RPBE run on Σ51 (1 1 10)[1-10] symmetric tilt grain boundary in bcc Mo (remark: the same calculation in r2SCAN missed its lab check) finished: σ_GB (grain boundary energy) = 1.624 J/m2
r2SCAN+rVV10 run on a-SiO2 with a surface OH coverage of 4.1 per nm², reaction benzotriazole → C6H4N3* + H* (by N-H scission, opening one of the surface's Si-O bonds), 1.45 nm² supercell (remark: this method missed its lab check on barriers; one patch of a glass that a learned potential made; the slab has a lower form) finished: E_a from the adsorbed state = 1.85 eV, E_TS − E(separated reactants) = 0.41 eV
LAK run on orthorhombic TiNiSi (space group Pnma), r2SCAN structure, axes b < a < c finished: ρλ along the a axis at constant λ = 140 ×10⁻¹⁶ Ω m², ρ₀λ product along b (constant mean free path approximation) = 81.4 ×10⁻¹⁶ Ω m², resistivity–mean free path product for transport along c, constant-λ approximation = 138 ×10⁻¹⁶ Ω m², ρλ product (constant mean free path, from the direction-averaged conductivity) = 113 ×10⁻¹⁶ Ω m²
r2SCAN+rVV10 run on β-ZrF4(100) surface, reaction ZrI* + 3 F* → Zr vacancy + ZrF3I(g) at a top Zr atom (originally bonded to 6 F), 1.54 nm² surface cell (remark: not checked against measurements) finished: energy to desorb the etch product = 3.38 eV
ωB97M-V/SMD//B3LYP-D4 run on aqueous cleavage of the Si-H bond of Si(OSiH3)(SiH3)2-H (a cluster model of silicon's native oxide) by F⁻, 3 extra explicit H2O, [etchant] = 1 M, associative pathway (remark: this method missed its lab check) finished: Gibbs free energy of the reactant complex relative to the separated reactants at 25 °C = 18.7 kJ/mol, Gibbs free energy change for forming the intermediate adduct from the separated reactants at 25 °C = 25.8 kJ/mol, Gibbs free energy of TS2 (Si–H bond cleavage with H transfer) relative to the separated reactants at 25 °C = 88.5 kJ/mol, ΔG(separated reactants → product complex) at 25 °C = -48.4 kJ/mol
TASK on r2SCAN geometries run on InGaZnO4 (R3m) with [Nb_Zn] = 7.7×10²⁰ cm⁻³ (6.25% of all Zn sites), periodically doped crystal, Ga and Zn segregated by layer, neutral dopants, cell held at the pristine r2SCAN size and shape, no spin-orbit interaction (remark: not checked against measurements; dopant states pin the Fermi level, so the carrier count is an estimate) finished: rigid-band E_F − E_CBM of the pure host at equal electron concentration = 1.033 eV, DOS at the Fermi level in the rigid-band approximation (undoped host, same electron density) = 1.7e+21 per eV per cm³
B2GP-PLYP-D3(BJ)//ωB97X-D3(BJ) run on electron-induced loss of a singly charged chlorine cation from gas-phase MgClBr leaving neutral MgBr and 2 free electrons (remark: not checked against measurements) finished: 0 K thermochemical threshold energy = 17.51 eV
transition-state theory on r2SCAN-D4//PBE0-D3(BJ) run on the gas-phase reaction TaEt5 + HF → TaEt4F + C2H6 (remark: not checked against measurements; the reactants first form a complex; the barrier from the reactants' complex may be much higher) finished: log10 of the pseudo-first-order rate constant in s⁻¹ at 100 Pa of co-reactant and 200 °C = 4.1, log10 of the pseudo-first-order rate constant in s⁻¹ at 100 Pa of co-reactant and 300 °C = 3.7, log10 of the pseudo-first-order rate constant in s⁻¹ at 100 Pa of co-reactant and 400 °C = 3.5
scalar-relativistic r2SCAN run on isolated neutral Ag–Hf atom pair, lowest-lying state found, unrestricted orbitals finished: excess of α over β electrons at an interatomic distance of 0.4 Å = 3, excess of α over β electrons at an interatomic distance of 0.45 Å = 5, excess of α over β electrons at an interatomic distance of 0.5 Å = 5, excess of α over β electrons at an interatomic distance of 0.6 Å = 5, excess of α over β electrons at an interatomic distance of 0.7 Å = 5, excess of α over β electrons at an interatomic distance of 0.8 Å = 3
HSE06 on r2SCAN geometries run on amorphous oxide with a metal composition of In:Ga:Zn = 1:3:2, O atom (bonded to 2 Ga and 1 Zn; 2.71 Å from the defect) at interstitial H (charge -1; as H on metal; nearest metals Zn at 1.9 Å, In at 1.9 Å, Ga at 2.6 Å, In at 2.8 Å and Zn at 2.8 Å) (remark: such values missed their lab check; a learned potential made the glass; usually not the lowest form at this charge; includes a lasting rearrangement of the glass) finished: ¹⁷O C_Q = 4.95 MHz
ωB97M-V//ωB97X-D3(BJ) run on vapor-phase HCl addition to OsO4 producing OsO3(OH)Cl (remark: not checked against measurements) finished: enthalpy of reaction at 298 K = 60.6 kJ/mol, ΔG_rxn (100 °C, 1 bar) = 107.4 kJ/mol, ΔG_rxn (200 °C, 1 bar) = 120.2 kJ/mol, ΔG_rxn (300 °C, 1 bar) = 132.8 kJ/mol, ΔG_rxn (400 °C, 1 bar) = 145.4 kJ/mol
RPBE + Boltzmann transport with electron-phonon scattering run on InNbS2 (space group P-6m2) (remark: the same calculation in r2SCAN missed its lab check on Hall coefficients for a constant mean free path) finished: weak-field ordinary Hall coefficient at 295 K with the magnetic field along the a axis = 5.15 ×10⁻¹⁰ m³/C, low-field ordinary Hall coefficient R_H at 295 K for B ∥ c = 0.516 ×10⁻¹⁰ m³/C, orientationally averaged weak-field ordinary Hall coefficient at 295 K = 3.60 ×10⁻¹⁰ m³/C, phonon-limited Hall mobility at 295 K from direction-averaged transport coefficients = 6.4 cm²/Vs
PBEsol ΔSCF on r2SCAN+rVV10 geometries run on clean rutile-TiO2(110) slab, N atom (in C2H6N; bonded to 2 C, and to Ti of the surface) of the adsorbed product of the step Hf(NMe2)4 → Hf(NMe2)3* + NMe2*, surface coverage 0.87 nm⁻² (remark: not checked against measurements; the product may have lower forms) finished: shift of the nitrogen 1s binding energy from that of nitrogen bonded to 2 C and one Hf in tetrakis(dimethylamino)hafnium vapour = 0.55 eV
r2SCAN+rVV10 run on H2S adsorbed on GaN(10-10), with one NH2 on each top Ga and one H on each top N, coverage 1.01 per nm², intact finished: deformation energy of the surface = 0.04 eV, energy cost of distorting the adsorbate from its free geometry to its adsorbed geometry = 0.02 eV, interaction energy (E_int) of the distorted fragments, adsorbate and surface = -0.47 eV, adsorption energy contribution from nonlocal vdW correlation = -0.14 eV, ZPE change on adsorption = 0.06 eV, largest harmonic wavenumber of the adsorbed species = 2663 cm⁻¹
r2SCAN + T-matrix and Boltzmann transport run on bixbyite In2O3, zirconium substitutional on indium, 1 × 10²⁰ cm⁻³ defects in the +1 charge state on C2 indium sites, excluding phonon scattering by free carriers (remark: this method missed its lab check on dopants that give free carriers; the defect's scattering is probably a little low) finished: κ_L (300 K, boundary MFP 20 nm) = 3.72 W/m-K, κ_L (300 K, boundary MFP 100 nm) = 6.24 W/m-K, κ_L (300 K, boundary MFP 1000 nm) = 10.5 W/m-K
r2SCAN run on amorphous oxide with a metal composition of In:Ga:Zn = 2:2:1, In atom (with a share of the trapped electrons; neighbours O at 2.15, 2.17, 2.20 and 2.34 Å; nearest metal In at 2.85 Å; 2.62 Å from the defect) at interstitial H (charge -1; as a hydroxyl; nearest metals Ga at 2.4 Å, In at 2.6 Å, In at 2.6 Å, In at 2.6 Å and In at 2.9 Å) (remark: such values missed their lab check, which had only other elements; a learned potential made the glass; it may ionize in a larger cell; metals trap two of the electrons, and in HSE06 such forms are almost never as stable as charge +1) finished: ¹¹⁵In quadrupolar coupling constant C_Q = 137 MHz, asymmetry parameter of the nuclear quadrupole interaction = 0.34
r2SCAN run on w-GaN with Be at 12.5% of the metal sites and charge-balancing vacancies at 4.17% of the N sites, zero pressure, one Ga42Be6N46 SQS, single-domain state (remark: not checked against measurements) finished: stiffness tensor element c11 = 331 GPa, stiffness tensor element c12 = 123 GPa, stiffness tensor element c13 = 89 GPa, stiffness tensor element c33 = 366 GPa, stiffness tensor element c44 = 88 GPa
rev-vdW-DF2 run on adsorbate-free Pt(111) surface, ordered monolayer of the thiol C18H38S (R-SH → RS* + ½ H2, R = octadecyl), packing density 4.28 molecules/nm², 2 per supercell finished: total number of gauche linkages in the tails = 0 per cell, mean number of adsorbate–substrate bonds = 2 per molecule, mean bond length between adsorbate S and surface Pt = 2.32 angstrom
harmonic transition-state theory on RPBE//rev-vdW-DF2 run on surface reaction H2O_ad → OH_ad + H_ad on Al-terminated RuAl(100) in the presence of 20.5 coadsorbed O per nm², surface cell area 1.07 nm² (remark: the surface itself rearranges; the layer has a lower arrangement that the search missed; the barrier may be too high, as the path starts above the reactants' lowest state; the layer rearranges into a higher form than its reference, and a lower one may exist; may include a further rebuilding of the surface) finished: log10 of the forward rate constant in s⁻¹ at 200 °C = -8.6, log10 of the forward rate constant in s⁻¹ at 300 °C = -4.8, log10 of the forward rate constant in s⁻¹ at 400 °C = -2.0
r2SCAN run on amorphous InGaZnO4 of low density (4.75 g/cm³), O atom (bonded to 1 Ga and 2 Zn; to 1 In, 1 Ga and 2 Zn without the defect; 3.21 Å from the defect) at interstitial H (charge -1; as a hydroxyl; nearest metals Zn at 2.6 Å, In at 2.8 Å, In at 2.8 Å, Zn at 2.9 Å and Zn at 3.1 Å) (remark: not checked against measurements; a learned potential made the glass; it may ionize in a larger cell; metals trap two of the electrons, and in HSE06 such forms are almost never as stable as charge +1; without the cell's charged background, about 0.2 eV higher per unit of positive charge; with the core hole its sign may differ) finished: initial-state O 1s core-level shift (CLS) from the mean O binding energy in the defect-free film = -0.92 eV, initial-state chemical shift of the O 1s XPS binding energy from the same atom's defect-free value = -0.89 eV
ωB97M-V/SMD//B3LYP-D4 run on second transition state in the aqueous cleavage of the Zn-O bond of Zn(OH)(H2O)2-OZn(OH)(H2O)2 (a cluster model of an oxide of In, Ga, Zn or Sn, such as IGZO or ITO) by two HF, 3 further explicit waters, etchant at 1 mol/L, its parts already together, a path on which the metal first binds the new group; at this point: H transfer finished: Wiberg bond order (WBO) of the zinc–oxygen bond to the leaving group = 0.16, intrinsic atomic orbital (IAO) charge on the Zn center = 1.58 e, q_IAO(leaving O) = -0.99 e
r2SCAN+rVV10 run on polar orthorhombic (Pca21) HfO2 with Mg on 3.12% of the cation sites and compensating vacancies on 1.56% of the O sites, (001) film with ε_xx = ε_yy = -2% in the film plane, one Hf31MgO63 SQS supercell, homogeneous reversal via space group Pbcm, O atoms traversing the cation planes (remark: this method missed its lab check; real films switch at far lower fields) finished: theoretical intrinsic coercivity from the steepest slope of the polarization-reversal path, forward = 20.0 MV/cm, E_c,int from the path's maximum slope, backward direction = 20.0 MV/cm
r2SCAN run on polar orthorhombic (Pca21) ZrO2 with N on 1.56% of the anion sites and F on 1.56% of the anion sites, unstressed Zr32O62NF supercell, single-domain, long axis labelled 1, positive 3 along the polarization relative to the fluorite parent phase (remark: not checked against measurements) finished: e33 piezoelectric coefficient = -1.33 C/m2, e31 piezoelectric coefficient = -1.86 C/m2, e32 piezoelectric coefficient = -1.82 C/m2, e15 piezoelectric coefficient = -0.31 C/m2, e24 piezoelectric coefficient = 0.70 C/m2
r2SCAN+rVV10 run on otherwise hydrogen-terminated Si(110) surface, band of the Si-H stretch of SiH bonded to three Si (one mode per cell) at the reacting site after the step SiH4(g) → SiH3* + H* (at two bonded surface atoms (bare Si and bare Si)), cell area 1.3 nm² (remark: not checked against measurements; this method's intensities are noisy on Si and Ge, and weak ones by twofold or more; the product may have lower forms) finished: per-cell infrared absorption intensity for light polarized normal to the surface = 7.1 km/mol
PBEsol on r2SCAN+rVV10 geometries run on tetragonal (P4mm) BaTiO3(001) sandwiched between RuO2-terminated SrRuO3(001) electrodes under short-circuit conditions, 17 cation planes thick, ending in BaO, cubic perovskite SrRuO3 strained to fit the film, abrupt single-domain model, with Pb in place of all the outermost cations at its top interface, at the top electrode (remark: the same calculation in r2SCAN+rVV10 missed its lab check; sensitive to spin; a band edge may be pinned at the Fermi level; a band edge is near the Fermi level in r2SCAN+rVV10, so carriers may spill into the film; includes any change in the interface's bonding) finished: Φ_n(P away from electrode) − Φ_n(P toward electrode) = 0.53 eV
r2SCAN+rVV10 run on clean Si(001)-2×1, reaction SiHCl3(g) → SiCl3* + H* (dissociative adsorption; SiCl3 goes to the Ge atom and H to the Si atom) at the two atoms of one dimer (bare Si and bare Ge), 2.36 nm² cell finished: d(Si-Ge) of the new bond, product = 2.37 angstrom, d(H-Si) of the new bond, product = 1.49 angstrom
PBEsol on HSE06 geometries run on β-Si3N4, carbon substitutional on silicon, charge +1, spin 1/2, about Cs symmetry, nucleus: N with 2 Si at 1.72 to 1.73 Å, with the most spin finished: isotropic part of the nitrogen-14 hyperfine tensor = 17.3 MHz, dipolar hyperfine coupling T of ¹⁴N (A∥ = A_iso + 2T) = 31.0 MHz, quadrupolar coupling constant C_Q for nitrogen-14 = 4.07 MHz, N↑ − N↓ in the atom's Voronoi cell = 0.655 electrons
LAK on r2SCAN geometries run on amorphous ternary oxide containing indium and gallium in a mole ratio of 3 to 1, O atom (bonded to 2 In and 1 Ga; 3.13 Å from the defect) at interstitial H (charge -1; as H on metal; nearest metals In at 1.8 Å, In at 2.0 Å, Ga at 2.8 Å, In at 3.0 Å and Ga at 3.1 Å) (remark: such values missed their lab check; a learned potential made the glass; usually not the lowest form at this charge) finished: ¹⁷O C_Q = 5.07 MHz
ωB97M-V//ωB97X-D3(BJ) run on gas-phase dissociation In(MeCp)Me⁺ → In(MeCp) + CH3⁺ (remark: not checked against measurements) finished: reaction energy for dissociation at 0 K = 4.31 eV
PBEsol run on AuAl2 (space group Fm-3m), Au on Al's site paired with one Al vacancy (remark: the same calculation in r2SCAN missed its lab check on diffusion in compounds) finished: migration energy = 0.86 eV, activation energy for diffusion (formation + migration), stoichiometric crystal at 300 °C = 3.79 eV
r2SCAN+rVV10 run on LaAlO3 (perovskite), (001) epitaxial film at a biaxial misfit strain of -1%, I4/mcm phase, pseudocubic axes chosen so that a ≤ b (remark: this method missed its lab check; r2SCAN+rVV10 missed a lab check of how strain shifts anatase's soft mode) finished: wavenumber of the soft transverse optical phonon polarised along a = 185 cm⁻¹, wavenumber of the soft transverse optical phonon polarised along b = 185 cm⁻¹, frequency of the c-polarised soft phonon = 186 cm⁻¹, soft-mode fraction of the ionic dielectric constant along a = 0.78, fractional soft-mode contribution to ε_ion along b = 0.78, relative contribution of the soft mode to the lattice dielectric constant along c = 0.78
r2SCAN+rVV10 run on Y-substituted rutile TiO2 (16-f.u. supercell, 2 Y_Ti, 1 oxygen vacancy), energetically most favorable arrangement found, stress-free (P1), referred to the ideal rutile cell with a ≤ b (remark: not checked against measurements; the rutile cell is partly reconstructed; the rutile cell can't hold a distortion that may lower it; undoped rutile TiO2 comes out much too soft; includes local shifts around the defects) finished: average Ti polar off-centering along a = 0.051 angstrom, average polar displacement of Ti along b = 0.043 angstrom, mean Ti polar displacement ⟨u_c⟩ = 0.029 angstrom